Calculated properties

When Al on Ga's site next to interstitial O in β-Ga2O3 [C2/m] (charge 0, at a 6-fold site of Ga and a 3-fold site of O, C1 symmetry, atom: the defect's Al, with 6 O as neighbours) is calculated with r2SCAN, the Einstein frequency along the stiffest axis (all other atoms fixed) is 506 cm⁻¹, the ν̃_E (intermediate-stiffness axis, all other atoms fixed) is 428 cm⁻¹ and the Einstein wavenumber along the softest principal axis (all other atoms fixed) is 391 cm⁻¹. We ran PBEsol at r2SCAN's lattice on C on B's site next to O on N's site in BN [F-43m] (charge -1, Cs symmetry, atom: the defect's C, with 2 N and 1 B as neighbours) and found that its Einstein frequency along the stiffest axis (all other atoms fixed) is 1024 cm⁻¹. When the Zr-N pair (Zr_Al–N_O) in α-aluminum oxide [R-3c] (charge 0, C1 symmetry, atom: the defect's N, with 3 Al and 1 Zr as neighbours) is calculated with r2SCAN, the Einstein frequency along the stiffest axis (all other atoms fixed) is 901 cm⁻¹, the ν̃_E (intermediate-stiffness axis, all other atoms fixed) is 738 cm⁻¹ and the Einstein wavenumber along the softest principal axis (all other atoms fixed) is 529 cm⁻¹. We ran r2SCAN on the N-Al pair (N_O–Al_Y) in cubic yttria [Ia-3] (charge +2, C1 symmetry, atom: the defect's N, with 1 O, 1 Al and 1 Y as neighbours) and found that its Einstein frequency along the stiffest axis (all other atoms fixed) is 716 cm⁻¹, its ν̃_E (intermediate-stiffness axis, all other atoms fixed) is 600 cm⁻¹ and its Einstein wavenumber along the softest principal axis (all other atoms fixed) is 295 cm⁻¹. We ran r2SCAN on the N-Ti pair (N_i–Ti_Si) in 4H-silicon carbide [P6_3mc] (4H polytype, charge 0, Cs symmetry, atom: the defect's N, with 1 C, 1 Si and 1 Ti as neighbours) and found that its Einstein frequency along the stiffest axis (all other atoms fixed) is 1144 cm⁻¹, its ν̃_E (intermediate-stiffness axis, all other atoms fixed) is 655 cm⁻¹ and its Einstein wavenumber along the softest principal axis (all other atoms fixed) is 340 cm⁻¹. We ran r2SCAN on the vacancy-N pair (V_P–N_P) in zinc-blende gallium(III) phosphide (charge +1, C1 symmetry, atom: the defect's N, with 4 Ga as neighbours) and found that its Einstein frequency along the stiffest axis (all other atoms fixed) is 527 cm⁻¹, its ν̃_E (intermediate-stiffness axis, all other atoms fixed) is 450 cm⁻¹ and its Einstein wavenumber along the softest principal axis (all other atoms fixed) is 418 cm⁻¹. When the Si-Hf pair (Si_Al–Hf_Al) in rhombohedral perovskite LAO (charge +2, C1 symmetry, atom: the defect's Si, with 6 O as neighbours) is calculated with PBEsol at r2SCAN's lattice, the Einstein frequency along the stiffest axis (all other atoms fixed) is 520 cm⁻¹. When the vacancy-Si pair (V_O–Si_Hf) in hafnon (hafnium orthosilicate) (charge -2, C1 symmetry, atom: the defect's Si, with 3 O as neighbours) is calculated with PBEsol at r2SCAN's lattice, the Einstein frequency along the stiffest axis (all other atoms fixed) is 284 cm⁻¹. We ran r2SCAN on the H-Mg pair (H_i–Mg_Ti) in antiferrodistortive STO (charge -1, Cs symmetry, atom: the defect's H, with 1 O, 1 Mg and 2 Sr as neighbours) (remark: the perfect host has unstable modes in r2SCAN) and found that its Einstein frequency along the stiffest axis (all other atoms fixed) is 3380 cm⁻¹, its ν̃_E (intermediate-stiffness axis, all other atoms fixed) is 962 cm⁻¹ and its Einstein wavenumber along the softest principal axis (all other atoms fixed) is 938 cm⁻¹. When the Be-Al pair (Be_i–Al_Ga) in hexagonal gallium(III) nitride (charge +2, Cs symmetry, atom: the defect's Al, with 4 N and 1 Be as neighbours) is calculated with r2SCAN (remark: further local modes may be missing), the Einstein frequency along the stiffest axis (all other atoms fixed) is 538 cm⁻¹, the ν̃_E (intermediate-stiffness axis, all other atoms fixed) is 492 cm⁻¹ and the Einstein wavenumber along the softest principal axis (all other atoms fixed) is 370 cm⁻¹. We ran HSE06 at r2SCAN's lattice on the Zr-Al pair (Zr_Sc–Al_Sc) in bixbyite scandia (charge 0, C1 symmetry, atom: the defect's Al, with 6 O as neighbours) and found that its Einstein frequency along the stiffest axis (all other atoms fixed) is 420 cm⁻¹. When the Si-S pair (Si_Al–S_N) in 2H-aluminum nitride (charge 0, C1 but nearly Cs symmetry, atom: the defect's Si, with 3 N, 2 Al and 1 S as neighbours) is calculated with PBEsol at r2SCAN's lattice, the Einstein frequency along the stiffest axis (all other atoms fixed) is 512 cm⁻¹.